Crystal & Case & Functional & Remark & Electron affinity [eV] \\
\hline
MoSeTe & sheet & PBE+SOC & doubtful & 4.13 \\
PtSSe & sheet, two layers, turned 180°, S over Pt & DFT-PBE & doubtful & 4.10 \\
WS2 & sheet, two layers, turned 180°, S over W & r2SCAN+rVV10 & - & 3.99 \\
GaInSSe & sheet, untwisted bilayer, Se facing a hollow of the other layer & RPBE+D3 & doubtful & 4.98 \\
molybdenum ditelluride (MoTe2) & sheet, parallel-stacked bilayer, Te on top of Te & rev-vdW-DF2 & - & 4.02 \\
MoSe2 & sheet, two layers, turned 180°, Se over a hollow & HSE06@PBE & - & 3.55 \\
gallium selenide (GaSe) & sheet & r2SCAN+D3(BJ) & - & 3.50 \\
platinum disulfide (PtS2) & sheet, parallel-stacked bilayer, S on top of S & PBE+D3(BJ) & - & 4.65 \\
MgI2 & sheet, two layers, parallel, I over I & PBE+D3(BJ) & - & 2.78 \\
Al2SeS & sheet, 2L, parallel, top-layer Se over bottom-layer Al & DFT (LDA) & doubtful & 4.10 \\
BiAsSe2Te & sheet, 2L, parallel, top-layer Te over bottom-layer Se & DFT-r2SCAN & doubtful & 5.27 \\
cadmium chloride (CdCl2) & sheet, 2L, parallel, top-layer Cl over bottom-layer Cd & DFT-r2SCAN & - & 3.90 \\
WTe2 & sheet, two layers, turned 180°, Te over a hollow & rev-vdW-DF2 & - & 3.81 \\
platinum diselenide (PtSe2) & sheet, bilayer, parallel stacking, Se above subsurface Se & DFT (LDA) & - & 4.82 \\
zirconium disulfide (ZrS2) & sheet, bilayer, 180° twist, S on top of Zr & rSCAN & - & 5.43 \\
Ge2Sb2S5 & sheet, two monolayers stacked with a 180° twist, sulfur above sulfur & r2SCAN+rVV10 & - & 4.76 \\
germanium carbide (GeC) & sheet, parallel-stacked bilayer, C on top of C & rev-vdW-DF2 & - & 3.51 \\
VPO3 & sheet & DFT (LDA) & doubtful: a missing or small moment may come from starting with too little spin, or none & 5.23 \\
GaInS2 & sheet & PBE+D3(BJ) & doubtful & 4.59 \\
InGaTe2 & sheet, two layers, turned 180°, Te over Te & r2SCAN+D4 & doubtful & 3.81 \\
SnSSe & sheet, bilayer, 180° twist, Se on top of Sn & revPBE+D3 & doubtful & 5.93 \\
boron phosphide (BP) & sheet, parallel-stacked bilayer, B on top of B & rev-vdW-DF2 & - & 4.64 \\
GeScSbSe4 & sheet, two layers, turned 180°, Se over Se & HSEsol & doubtful: the step to a band edge, which was taken from another method's bands, may not hold here & 4.93 \\
BiInSeTe2 & sheet & PBE+D3(BJ) & doubtful & 4.81 \\